Simulation summary

| formula | space group | system | experimental value | functional | computed VBM–CBM gap [eV] |
|---|---|---|---|---|---|
| B1 lead sulfide | - | +2% biaxial strain in the (111) plane, other dimensions held | unstrained PbS (NaCl type, Fm-3m): band gap = 0.42 eV | r2SCAN0 | 1.66 |
| AlGa$_{7}$P$_{8}$ | No. 160 | - | - | hybrid DFT (HSE06) | 2.24 |